Simulation summary

zirconium tin telluride ZrSnTe4 (space group Imma, No. 74) by OFR2 → N(E) within ~0.4 eV of E_F 0.512 states/eV per atom
MgY2Cu2 intermetallic (space group P4/mbm, No. 127), (1 0 0)-oriented surface, 3.8 Å film by LDA → vacuum work function 2.6 eV
Cl6KNa2Sb (space group R3, No. 146), neutral chlorine self-interstitial, 30-atom cell, from the pure elements by PBEsol → formation energy E_f 0.5 eV
tantalum molybdenum carbide TaMoC2 (space group P4/mmm, No. 123) by LAK → cell volume per atom 11 Å³ per atom
(1 1 0) Ga surface (space group Cmcm, No. 63), 10.5 Å film by LDA → vacuum work function 4.2 eV; vs lab value: Ga (Cmce): work function 4.32 eV (polycrystal, photoelectric effect)
hafnium titanium silicide Hf2TiSi2 (space group C2/m, No. 12) by r2SCAN → E_f -0.7 eV per atom
Hf3ZrSe3Te5 (space group P3m1), neutral Se vacancy (site 1 of 3), 48-atom cell, from the pure elements by HSE06+D3(BJ) (remark: doubtful: it includes the strain energy of another functional's geometry) → formation energy E_f 4.8 eV
monoclinic InNbO4, arsenic on the niobium site, 1 in 4 by r2SCAN → lattice constant a 4.822 angstrom, b-axis length 5.727 angstrom, cell length c 5.102 angstrom, average of the 6 shortest interatomic distances from the doping site 1.870 angstrom, volume change per atom -2.972 %
yttrium aluminum selenide Y3AlSe2, (001)-oriented slab, about 13 Å thick (on the ordered crystal's own axes), with Lu for the outermost Y by r2SCAN → N(E) within ~0.2 eV of E_F 0.188 states/eV per atom
Fe4CoGa2 intermetallic (space group R-3m, No. 166) by HSE06 → computed band gap E_g 0.0 eV
titanium indium nitride Ti6In2N (space group P4/mmm, No. 123) by rev-vdW-DF2 → N(E) within ~0.4 eV of E_F 1.190 states/eV per atom
RbScF2Cl2 (space group P4/mmm) by r2SCAN → lattice constant a 4.046 angstrom, cell length c 8.515 angstrom